Simulation summary

| crystal | symmetry | system | theory | theoretical energy band gap [eV] |
|---|---|---|---|---|
| C10H8Cl2F2N2Pt | P-1 | at 0.5 GPa | HISS | 4.25 |
| C12H36Cl12O6S6Tc3 | P-1 | - | r2SCAN0 | 4.44 |